r2SCAN run on monoclinic YSbO₄ (P2/c, monoclinic), temperature: 300 finished: lattice thermal conductivity in its best direction at 300 K by the Boltzmann equation in r2SCAN = 8.61 W/(m K), mean lattice thermal conductivity with one isotope of each element at 300 K by the Boltzmann equation in r2SCAN = 7.41 W/(m K), share of the heat-carrying phonons' scattering that is by four-phonon collisions at 300 K by the Boltzmann equation in r2SCAN = 8.0 %, free path beyond which half of the heat is carried at 300 K by the Boltzmann equation in r2SCAN = 21.3 nm, lattice thermal conductivity along a at 300 K by the Boltzmann equation in r2SCAN = 8.58 W/(m K), lattice thermal conductivity along b at 300 K by the Boltzmann equation in r2SCAN = 5.63 W/(m K)